Relaxed structures from a DFT study of these cases:
- an O vacancy with added H near the interface of orthorhombic Hf0.5Zr0.5O2(100) on amorphous SiO2
- an O vacancy near the interface of orthorhombic Hf0.5Zr0.5O2(100) on amorphous SiO2

They can include metastable forms and reference structures, such as a clean host or a free molecule. Learned potentials proposed many of the starting structures, and made any amorphous part.

A periodic cell (HHf25O173Si37Zr25, charge +1), relaxed in r2SCAN:
261
Lattice="11.3069 0 0 0.0483 11.343 0 0 0 25.8547" pbc="T T T"
O 9.682 8 0.013
O 11.188 10.277 0.034
O 2.872 6.019 0.103
O 6.714 1.095 0.168
O 4.945 7.66 0.218
O 9.297 1.911 0.298
O 0.358 6.802 0.283
O 7.269 8.855 0.272
O 4.852 4.122 0.402
O 2.448 10.938 0.357
Zr 2.413 1.857 0.939
Hf 1.099 4.998 0.942
Zr 9.11 4.143 0.959
Hf 3.559 9.315 1.039
Zr 11.292 8.612 1.193
Zr 4.63 5.855 1.28
Zr 6.827 10.714 1.268
Hf 10.459 0.624 1.434
Hf 5.896 2.798 1.37
Hf 8.225 7.408 1.408
O 8.79 10.761 1.741
O 4.24 1.604 1.768
O 10.92 3.713 1.824
O 6.584 6.204 1.854
O 1.871 8.458 1.856
O 0.933 1.103 2.449
O 7.68 3.337 2.44
O 2.025 3.419 2.435
O 5.308 10.097 2.385
O 3.172 5.597 2.629
O 8.889 5.625 2.589
O 4.163 7.923 2.649
O 9.905 7.942 2.563
O 11.033 10.25 2.684
O 6.473 1.038 2.751
O 0.688 6.157 2.919
O 5.274 4.052 3.006
O 7.48 8.689 2.973
O 3.004 10.737 3.023
O 9.784 1.638 3.108
Zr 4.583 0.524 3.616
Zr 0.256 2.87 3.614
Zr 2.421 7.35 3.61
Zr 7.052 5.133 3.654
Zr 9.265 9.715 3.722
Hf 7.943 1.833 4.022
Hf 3.418 4.099 4.011
Hf 10.303 6.32 4.017
Hf 5.644 8.607 3.955
Hf 1.252 10.903 3.978
O 3.49 2.009 4.452
O 10.331 4.259 4.516
O 5.814 6.549 4.469
O 1.237 8.81 4.488
O 8.091 11.121 4.527
O 0.506 1.3 5.029
O 5.066 10.356 5.024
O 7.29 3.577 5.069
O 2.752 5.833 5.113
O 9.569 8.11 5.06
O 1.674 3.575 5.238
O 8.465 5.849 5.225
O 6.181 1.317 5.345
O 3.936 8.104 5.259
O 10.711 10.402 5.274
O 4.678 4.271 5.719
O 0.186 6.54 5.719
O 6.958 8.828 5.676
O 2.476 11.102 5.713
O 9.165 2.038 5.763
Zr 2.306 1.821 6.288
Zr 9.105 4.104 6.303
Zr 4.572 6.365 6.28
Zr 0.074 8.65 6.27
Zr 6.853 10.909 6.289
Hf 10.365 0.653 6.609
Hf 8.12 7.447 6.592
Hf 3.653 9.7 6.609
Hf 5.856 2.902 6.666
Hf 1.363 5.154 6.661
O 6.426 6.251 7.114
O 1.928 8.58 7.13
O 4.137 1.761 7.189
O 10.949 3.997 7.173
O 8.68 10.857 7.18
O 0.822 1.152 7.601
O 9.889 7.979 7.648
O 7.621 3.458 7.736
O 3.143 5.678 7.701
O 5.402 10.257 7.66
O 11.04 10.237 7.83
O 8.777 5.714 7.854
O 4.281 8.004 7.871
O 6.533 1.18 7.995
O 1.99 3.415 7.96
O 0.75 6.291 8.35
O 7.511 8.588 8.335
O 9.763 1.776 8.437
O 5.234 3.977 8.442
O 3.065 10.841 8.379
Zr 6.937 5.249 8.919
Zr 2.506 7.459 8.882
Zr 9.219 9.765 8.888
Zr 4.747 0.664 8.965
Zr 0.168 2.912 8.963
Hf 1.218 10.852 9.141
Hf 10.207 6.452 9.183
Hf 5.7 8.733 9.294
Hf 7.928 1.962 9.362
Hf 3.418 4.07 9.359
O 5.686 6.633 9.699
O 1.213 8.797 9.658
O 10.299 4.388 9.834
O 3.535 1.997 10.003
O 8.3 11.313 9.999
O 0.644 1.238 10.113
O 9.602 8.187 10.246
O 2.725 5.858 10.276
O 5.171 10.492 10.258
O 7.289 3.737 10.438
O 8.405 6.012 10.424
O 10.717 10.412 10.366
O 3.887 8.241 10.566
O 6.189 1.487 10.653
O 1.6 3.577 10.668
O 11.312 6.584 11.021
O 7.024 8.98 10.957
O 4.639 4.321 11.092
O 2.274 10.859 11.144
O 9.166 2.249 11.164
Zr 0.137 8.701 11.445
Zr 2.19 1.57 11.516
Zr 9.034 4.32 11.512
Zr 4.454 6.441 11.465
Hf 9.978 0.442 11.663
Zr 6.745 10.989 11.696
Hf 1.238 5.32 11.861
Hf 8.237 7.595 11.851
Hf 5.897 3.074 12.119
O 6.385 6.425 12.177
O 1.82 8.248 12.325
Hf 3.345 9.522 12.342
O 10.873 4.044 12.527
O 0.27 1.511 12.612
O 8.469 11.15 12.622
O 3.012 5.841 12.874
O 9.902 8.208 12.893
O 3.455 1.048 13.017
O 8.772 5.842 13.045
O 10.979 10.369 12.955
O 5.152 10.426 13.105
O 6.085 1.301 13.161
O 4.608 7.797 13.204
O 1.905 3.296 13.336
O 7.426 3.844 13.252
Si 0.294 2.909 13.382
O 7.291 8.341 13.549
Si 6.101 7.299 13.587
O 4.549 3.445 13.66
Si 4.788 0.542 13.793
O 0.788 5.898 13.795
Si 10.339 9.312 14.017
Si 7.77 5.188 14.165
O 2.691 9.907 14.217
Si 2.263 6.179 14.346
Si 3.171 3.571 14.432
O 6.463 6.079 14.639
O 11.048 2.7 14.853
O 0.289 8.765 14.862
O 9.185 9.622 15.113
O 2.861 4.942 15.223
O 2.52 7.487 15.236
Si 1.862 8.973 15.222
O 4.752 0.705 15.425
O 8.598 4.959 15.545
O 2.893 2.479 15.649
O 0.345 0.231 15.928
Si 11.02 1.676 16.067
Si 4.2 1.867 16.418
O 9.448 7.332 16.447
O 9.527 1.578 16.594
O 5.244 3.112 16.604
Si 9.152 8.932 16.586
Si 9.382 5.753 16.724
O 1.75 9.573 16.76
H 1.5 2.837 16.908
O 10.803 4.963 16.951
O 0.591 2.616 17.235
Si 0.467 10.467 17.171
O 7.715 9.139 17.345
O 10.382 9.646 17.392
O 7.661 3.067 17.569
O 3.728 1.433 17.916
Si 6.161 3.559 17.864
Si 8.994 2.293 17.958
Si 10.855 3.791 18.083
O 6.213 5.15 18.203
O 8.779 5.489 18.215
O 0.541 0.089 18.485
Si 7.073 8.901 18.841
O 8.688 1.096 18.962
O 5.641 2.713 19.137
Si 7.442 5.812 19.076
O 5.467 8.902 19.163
O 7.488 7.401 19.267
Si 4.329 1.806 19.401
O 0.382 4.2 19.378
O 1.128 6.76 19.618
O 0.979 9.388 19.812
O 7.689 10.076 19.758
Si 0.358 10.848 19.994
O 4.765 0.455 20.139
Si 8.658 11.307 20.111
O 3.354 2.595 20.431
Si 1.014 5.324 20.364
O 3.185 8.249 20.428
O 10.117 10.714 20.373
O 7.508 5.072 20.502
Si 1.585 8.073 20.471
Si 4.747 8.586 20.606
O 2.504 4.958 20.817
O 0.992 0.429 21.109
O 5.028 4.46 21.161
O 8.091 0.741 21.394
Si 3.549 3.9 21.415
O 5.441 7.337 21.365
Si 4.684 0.032 21.711
Si 6.54 4.564 21.708
O 0.111 5.464 21.695
O 4.964 9.791 21.665
O 0.905 7.941 21.941
O 7.084 3.118 22.142
O 3.262 0.362 22.339
Si 1.699 0.641 22.545
Si 7.227 1.55 22.456
O 5.784 0.842 22.573
Si 0.398 6.64 22.794
O 6.503 5.623 22.938
Si 5.551 6.945 22.939
O 3.373 3.707 23.017
O 1.422 2.137 23.101
O 4.11 6.702 23.613
O 10.373 6.792 23.679
O 1.214 10.931 23.663
O 8.085 1.44 23.817
O 1.626 6.301 23.765
O 6.257 8.15 23.78
Si 2.506 2.866 24.115
Si 2.838 6.976 24.623
O 3.306 1.746 24.94
O 2.684 8.503 25.127
Si 7.914 1.939 25.313
Si 10.186 6.461 25.273
Si 5.903 8.674 25.254
Si 1.132 11.111 25.255
O 1.857 3.602 25.461
O 10.683 4.818 25.523
O 5.225 10.107 25.598
O 7.422 3.439 25.661
O 0.583 1.238 25.77
O 8.636 5.915 25.821

A periodic cell (HHf25O173Si37Zr25, charge +3), relaxed in HSE06:
261
Lattice="11.3069 0 0 0.0483 11.343 0 0 0 25.8547" pbc="T T T"
O 11.268 10.274 0.007
O 6.806 1.083 0.101
O 2.91 6.04 0.059
O 9.365 1.903 0.242
O 4.967 7.697 0.192
O 0.397 6.797 0.253
O 7.299 8.871 0.263
O 4.927 4.157 0.393
O 2.515 10.978 0.361
Zr 2.47 1.858 0.913
Zr 9.165 4.134 0.937
Hf 1.138 5.002 0.931
Zr 0.041 8.603 1.148
Hf 3.595 9.348 1.076
Zr 4.669 5.886 1.234
Hf 5.958 2.803 1.33
Zr 6.886 10.738 1.252
Hf 10.515 0.613 1.401
Hf 8.267 7.406 1.381
O 4.295 1.614 1.748
O 8.843 10.754 1.725
O 10.967 3.734 1.826
O 6.608 6.223 1.853
O 1.9 8.47 1.887
O 0.984 1.098 2.431
O 7.734 3.339 2.407
O 2.071 3.408 2.424
O 5.388 10.098 2.392
O 9.966 7.936 2.523
O 3.244 5.592 2.608
O 8.923 5.623 2.573
O 4.203 7.926 2.645
O 6.533 1.041 2.702
O 11.085 10.236 2.657
O 0.754 6.159 2.912
O 5.341 4.024 3.001
O 7.551 8.67 2.969
O 3.071 10.731 3
O 9.847 1.643 3.071
Zr 4.653 0.516 3.581
Zr 0.315 2.847 3.579
Zr 7.091 5.119 3.621
Zr 2.47 7.327 3.589
Zr 9.32 9.695 3.681
Hf 5.704 8.591 3.937
Hf 1.307 10.88 3.949
Hf 8.005 1.822 3.983
Hf 3.477 4.076 3.979
Hf 10.351 6.303 3.985
O 3.551 1.985 4.441
O 10.402 4.247 4.504
O 5.875 6.531 4.48
O 1.321 8.792 4.509
O 8.156 11.109 4.496
O 0.572 1.28 5.01
O 7.361 3.561 5.039
O 9.637 8.091 5.03
O 5.118 10.343 4.996
O 2.812 5.813 5.112
O 1.734 3.553 5.218
O 8.526 5.825 5.197
O 10.774 10.374 5.245
O 6.238 1.298 5.294
O 4.002 8.076 5.259
O 9.237 2.022 5.732
O 4.729 4.26 5.705
O 0.236 6.519 5.72
O 7.023 8.825 5.653
O 2.522 11.081 5.704
Zr 2.354 1.793 6.248
Zr 9.185 4.071 6.242
Zr 0.123 8.623 6.229
Zr 6.916 10.894 6.231
Zr 4.622 6.33 6.255
Hf 8.169 7.42 6.542
Hf 10.434 0.628 6.578
Hf 5.902 2.873 6.623
Hf 1.412 5.119 6.643
Hf 3.694 9.672 6.573
O 6.475 6.231 7.107
O 8.741 10.841 7.146
O 4.184 1.729 7.163
O 11.012 3.965 7.167
O 1.963 8.558 7.164
O 0.891 1.118 7.599
O 9.934 7.946 7.62
O 5.445 10.245 7.595
O 7.685 3.425 7.691
O 3.185 5.661 7.747
O 8.824 5.674 7.802
O 11.097 10.201 7.805
O 6.593 1.155 7.928
O 2.054 3.372 7.925
O 4.321 7.978 7.859
O 7.577 8.595 8.301
O 9.853 1.719 8.419
O 5.288 3.934 8.423
O 0.812 6.247 8.389
O 3.123 10.797 8.403
Zr 7.021 5.156 8.834
Zr 9.272 9.743 8.832
Zr 4.808 0.65 8.896
Zr 0.256 2.862 8.947
Zr 2.54 7.432 8.85
Hf 10.227 6.401 9.125
Hf 1.263 10.776 9.122
Hf 5.76 8.756 9.198
Hf 8.012 1.902 9.289
Hf 3.414 4.005 9.374
O 5.816 6.638 9.64
O 1.222 8.725 9.681
O 10.328 4.327 9.754
O 8.326 11.254 9.939
O 3.608 1.934 10.032
O 0.722 1.151 10.135
O 9.647 8.158 10.22
O 5.307 10.493 10.154
O 7.407 3.684 10.386
O 2.787 5.837 10.427
O 8.445 5.965 10.373
O 10.752 10.367 10.354
O 3.949 8.209 10.531
O 6.288 1.448 10.562
O 1.659 3.557 10.611
O 4.75 4.315 11.021
O 7.027 8.911 10.952
O 9.282 2.218 11.129
O 11.145 6.473 11.083
Zr 4.677 6.387 11.225
O 2.296 10.691 11.281
Zr 9.17 4.288 11.441
Zr 0.093 8.632 11.399
Zr 2.259 1.47 11.508
Zr 6.805 10.936 11.605
Hf 10.091 0.435 11.654
Hf 8.227 7.529 11.813
Hf 6.056 2.995 11.989
Hf 1.278 5.571 11.964
O 6.484 6.271 12.146
O 1.777 7.749 12.183
Hf 3.287 9.227 12.404
O 11.026 4.127 12.479
O 8.548 11.106 12.524
O 0.368 1.563 12.664
O 9.836 8.232 12.861
O 11.084 10.295 12.939
O 6.082 1.154 13.016
O 8.839 5.786 13.029
O 5.006 10.312 13.026
O 3.426 1.05 13.086
O 4.536 7.444 13.113
O 7.581 3.72 13.21
Si 0.476 3.011 13.334
O 2.084 3.402 13.263
O 4.756 3.418 13.458
O 7.192 8.208 13.545
Si 6.074 7.095 13.552
Si 4.784 0.454 13.72
O 1.072 5.767 13.982
Si 10.288 9.325 13.978
Si 7.811 5.094 14.086
Si 3.431 3.62 14.274
O 2.582 9.377 14.268
O 6.454 5.884 14.584
O 11.201 2.936 14.83
O 3.387 5.146 14.81
O 0.097 8.625 14.915
O 9.112 9.824 14.983
Si 1.976 5.786 15.307
O 4.858 0.66 15.353
Si 1.643 8.76 15.413
O 3.204 2.627 15.528
O 8.588 5.036 15.558
Si 10.757 1.909 15.937
O 2.12 7.275 15.905
O 0.239 0.547 16.039
O 9.167 1.633 16.12
Si 4.407 1.897 16.314
O 8.989 7.621 16.389
O 5.612 3.018 16.509
O 1.567 4.677 16.518
Si 8.93 9.26 16.489
Si 9.207 6.078 16.595
O 1.52 9.72 16.741
O 10.702 5.684 16.939
Si 0.315 10.686 17.183
O 10.703 2.972 17.34
O 7.509 9.544 17.25
O 10.186 9.9 17.313
Si 0.315 4.488 17.483
Si 9.003 2.24 17.609
O 3.908 1.531 17.82
O 7.919 3.362 17.757
Si 6.308 3.637 17.821
O 6.227 5.262 18.062
O 8.705 5.773 18.253
O 0.459 0.226 18.529
O 8.925 1.128 18.706
H 9.472 5.84 18.84
Si 6.934 9.222 18.756
O 7.302 7.656 19.04
O 5.744 2.851 19.092
O 0.499 4.545 19.069
Si 7.206 6.078 19.063
O 5.367 9.21 19.175
Si 4.42 1.928 19.321
O 1.305 6.957 19.597
O 7.688 10.298 19.689
O 0.798 9.477 19.816
Si 8.628 0.18 20.017
Si 0.312 10.978 20.037
O 4.849 0.606 20.103
O 3.42 2.718 20.319
Si 1.126 5.493 20.256
O 7.407 5.388 20.471
Si 1.568 8.275 20.513
O 3.13 8.656 20.536
O 10.077 10.936 20.475
Si 4.714 8.87 20.65
O 2.559 5.034 20.759
O 1.046 0.488 21.126
O 8.04 1.158 21.115
O 5.056 4.544 21.17
O 5.369 7.549 21.322
Si 3.576 3.965 21.378
O 0.151 5.577 21.541
Si 4.759 0.262 21.695
Si 6.539 4.772 21.73
O 5.081 10.027 21.712
O 0.866 8.033 21.949
O 7.229 3.405 22.169
O 3.326 0.566 22.297
Si 7.299 1.812 22.373
O 5.841 1.143 22.499
Si 1.753 0.716 22.555
Si 0.404 6.681 22.745
O 6.477 5.852 22.914
Si 5.501 7.15 22.904
O 3.365 3.741 22.964
O 1.415 2.188 23.127
O 10.38 6.736 23.638
O 4.077 6.86 23.569
O 1.339 10.957 23.649
O 8.162 1.543 23.708
O 1.635 6.359 23.715
O 6.224 8.329 23.746
Si 2.532 2.907 24.104
Si 2.82 7.042 24.616
O 3.349 1.792 24.915
Si 7.99 1.945 25.247
Si 10.223 6.447 25.249
O 2.65 8.545 25.174
Si 1.212 11.116 25.241
Si 5.92 8.738 25.262
O 1.905 3.621 25.464
O 10.725 4.814 25.516
O 7.49 3.433 25.635
O 5.252 10.156 25.65
O 0.647 1.237 25.757
O 8.683 5.902 25.817
O 9.727 7.989 25.834

A periodic cell (HHf25O173Si37Zr25, charge +3), relaxed in HSE06:
261
Lattice="11.3069 0 0 0.0483 11.343 0 0 0 25.8547" pbc="T T T"
O 11.228 10.254 0.03
O 6.764 1.06 0.132
O 2.893 6.019 0.091
O 9.335 1.858 0.213
O 4.957 7.665 0.202
O 0.38 6.788 0.257
O 7.283 8.852 0.254
O 4.922 4.146 0.384
O 2.478 10.951 0.355
Zr 2.435 1.839 0.941
Zr 9.139 4.112 0.918
Hf 1.112 4.997 0.956
Hf 3.578 9.337 1.084
Zr 11.325 8.586 1.169
Hf 5.935 2.784 1.33
Zr 4.657 5.859 1.257
Zr 6.864 10.706 1.267
Hf 10.481 0.6 1.413
Hf 8.248 7.391 1.381
O 8.82 10.741 1.736
O 4.268 1.608 1.755
O 10.936 3.714 1.82
O 6.596 6.214 1.859
O 1.882 8.456 1.887
O 0.959 1.087 2.438
O 7.711 3.326 2.395
O 2.043 3.4 2.432
O 5.358 10.085 2.398
O 9.939 7.924 2.532
O 3.218 5.583 2.623
O 8.908 5.609 2.565
O 6.505 1.026 2.716
O 4.183 7.916 2.655
O 11.062 10.225 2.67
O 0.731 6.151 2.91
O 5.319 4.032 2.989
O 7.526 8.673 2.959
O 3.047 10.728 2.993
O 9.82 1.635 3.072
Zr 4.631 0.505 3.59
Zr 0.29 2.84 3.586
Zr 7.079 5.111 3.622
Zr 2.455 7.32 3.6
Zr 9.3 9.687 3.694
Hf 5.688 8.581 3.946
Hf 7.981 1.815 3.989
Hf 3.459 4.072 3.991
Hf 10.329 6.295 3.992
Hf 1.287 10.873 3.958
O 3.54 1.984 4.44
O 10.381 4.242 4.5
O 5.862 6.524 4.483
O 1.308 8.787 4.513
O 8.143 11.104 4.501
O 0.556 1.276 5.01
O 7.343 3.557 5.036
O 9.623 8.086 5.038
O 5.105 10.337 5.002
O 2.801 5.813 5.127
O 1.715 3.552 5.208
O 8.51 5.822 5.198
O 6.231 1.292 5.306
O 3.99 8.069 5.266
O 10.761 10.369 5.253
O 9.223 2.021 5.729
O 4.715 4.258 5.709
O 0.223 6.516 5.717
O 7.016 8.82 5.652
O 2.514 11.077 5.698
Zr 2.347 1.796 6.248
Zr 9.171 4.068 6.249
Zr 0.111 8.618 6.239
Zr 6.906 10.889 6.238
Zr 4.617 6.328 6.267
Hf 10.418 0.63 6.583
Hf 5.891 2.872 6.634
Hf 1.407 5.119 6.646
Hf 8.164 7.42 6.553
Hf 3.685 9.67 6.582
O 6.468 6.236 7.111
O 8.726 10.842 7.15
O 4.182 1.717 7.151
O 11.005 3.968 7.156
O 1.953 8.559 7.174
O 0.882 1.119 7.59
O 9.929 7.948 7.63
O 5.443 10.238 7.604
O 7.676 3.43 7.691
O 3.184 5.661 7.771
O 8.823 5.679 7.805
O 11.08 10.202 7.811
O 6.585 1.161 7.945
O 2.062 3.376 7.886
O 4.312 7.978 7.865
O 7.57 8.595 8.306
O 9.834 1.727 8.409
O 5.284 3.94 8.423
O 0.811 6.247 8.387
O 3.117 10.799 8.388
Zr 7.019 5.162 8.84
Zr 9.257 9.755 8.845
Zr 4.804 0.643 8.895
Zr 0.257 2.868 8.928
Zr 2.534 7.426 8.861
Hf 10.23 6.414 9.137
Hf 1.259 10.771 9.114
Hf 5.756 8.756 9.212
Hf 8.009 1.91 9.303
Hf 3.408 4.01 9.373
O 5.803 6.635 9.65
O 1.215 8.724 9.688
O 10.336 4.347 9.751
O 8.322 11.265 9.949
O 3.626 1.943 9.985
O 0.677 1.137 10.109
O 9.641 8.18 10.235
O 5.282 10.494 10.174
O 7.405 3.699 10.386
O 8.447 5.985 10.368
O 10.739 10.381 10.364
O 1.654 3.47 10.508
O 2.762 5.833 10.493
O 3.941 8.201 10.523
O 6.296 1.453 10.605
O 4.748 4.313 11.042
O 7.025 8.927 10.953
O 9.283 2.24 11.131
O 11.167 6.526 11.09
O 2.29 10.713 11.208
Zr 4.683 6.386 11.253
Zr 2.225 1.531 11.429
Zr 9.176 4.314 11.437
Zr 0.085 8.678 11.405
Zr 6.795 10.949 11.637
Hf 10.088 0.46 11.667
Hf 8.248 7.551 11.826
Hf 6.084 3.012 12.018
Hf 1.287 5.712 12.078
O 6.496 6.282 12.154
O 1.786 7.813 12.232
Hf 3.318 9.312 12.326
O 11.03 4.22 12.493
O 8.536 11.142 12.543
O 0.374 1.632 12.624
O 9.879 8.24 12.89
O 3.409 1.121 12.993
O 8.867 5.822 12.99
O 11.064 10.339 12.954
O 5.003 10.383 13.015
O 6.092 1.185 13.078
O 2.068 3.557 13.126
O 4.575 7.488 13.12
O 7.623 3.753 13.219
Si 0.473 3.072 13.312
O 4.762 3.372 13.481
O 7.215 8.239 13.532
Si 6.111 7.108 13.564
Si 4.729 0.53 13.7
Si 10.336 9.33 14.012
Si 7.912 5.121 14.112
O 1.095 5.899 14.095
Si 3.39 3.693 14.165
O 2.605 9.664 14.155
O 3.479 5.25 14.595
O 6.552 5.92 14.607
O 11.267 2.97 14.819
O 0.226 8.711 14.911
O 9.162 9.72 15.067
Si 2.204 6.03 15.244
O 4.653 0.761 15.343
Si 1.78 8.96 15.328
O 2.923 2.715 15.386
O 8.775 5.021 15.5
O 2.47 7.538 15.704
O 0.308 0.554 15.999
Si 11.16 2.071 16.127
Si 4.069 1.978 16.257
O 9.561 1.971 16.486
O 5.16 3.187 16.471
O 9.263 7.504 16.516
O 2.002 5.155 16.639
Si 9.087 9.116 16.577
Si 9.321 5.914 16.738
O 1.658 9.811 16.728
O 10.844 5.479 17.068
Si 0.406 10.724 17.156
O 0.514 2.97 17.299
O 10.314 9.895 17.337
Si 0.759 4.558 17.403
O 7.669 9.407 17.363
Si 8.447 1.929 17.548
O 7.477 3.115 17.483
O 3.53 1.616 17.764
Si 5.957 3.67 17.77
O 6.067 5.229 18.127
O 8.624 5.482 18.12
O 0.531 0.274 18.509
O 8.322 0.791 18.573
Si 7.013 9.009 18.817
O 5.449 2.809 19.018
Si 7.325 5.879 18.975
O 1.09 4.511 19.124
O 7.331 7.465 19.084
O 5.421 9.136 19.15
Si 4.087 1.974 19.265
H 1.6 3.696 19.372
O 1.375 7.066 19.596
O 0.67 9.533 19.889
O 7.745 9.975 19.9
Si 0.276 11.072 20.007
Si 8.45 0.025 20.051
O 4.468 0.665 20.081
O 3.115 2.904 20.232
O 7.42 5.196 20.414
Si 1.343 5.678 20.373
O 10.031 11.182 20.353
Si 1.568 8.399 20.536
O 3.109 8.845 20.505
Si 4.72 8.912 20.621
O 2.777 5.306 20.931
O 1 0.547 21.13
O 7.86 1.052 21.095
O 5.12 4.277 21.226
O 5.258 7.571 21.34
Si 3.577 4 21.439
O 0.255 5.602 21.541
O 5.135 10.11 21.627
Si 4.632 0.301 21.668
Si 6.598 4.69 21.712
O 0.922 8.052 21.977
O 7.332 3.37 22.246
O 3.235 0.499 22.38
O 5.686 1.269 22.409
Si 7.215 1.776 22.378
Si 1.664 0.709 22.592
O 6.471 5.841 22.824
Si 0.428 6.708 22.777
Si 5.478 7.122 22.891
O 3.289 3.717 22.987
O 1.344 2.181 23.165
O 10.385 6.736 23.633
O 4.09 6.776 23.606
O 8.039 1.4 23.712
O 1.641 6.354 23.746
O 6.192 8.302 23.742
O 1.221 10.94 23.658
Si 2.472 2.883 24.14
Si 2.838 7.014 24.647
O 3.302 1.768 24.929
Si 7.946 1.893 25.24
O 2.668 8.526 25.17
Si 10.207 6.436 25.251
Si 5.898 8.709 25.264
Si 1.163 11.099 25.258
O 1.871 3.605 25.496
O 10.707 4.805 25.514
O 7.471 3.395 25.607
O 5.23 10.127 25.655
O 0.613 1.222 25.772
O 8.662 5.888 25.805
O 9.71 7.973 25.837
